Simulation summary

| crystal | symmetry | functional | result |
|---|---|---|---|
| Rb2Zn2AsP | P-6m2 | r²SCAN+SOC | spin-splitting energy ΔE (VB) 0.00 meV; conduction-band spin splitting 0.00 meV |
| Na3VO2S2 | Pbca | r²SCAN+SOC | spin-splitting energy ΔE (VB) 0.00 meV; linear-in-k valence-band spin-splitting parameter 0.00 eV Å; conduction-band spin splitting 0.00 meV; k-linear conduction-band spin-splitting coefficient 0.00 eV Å |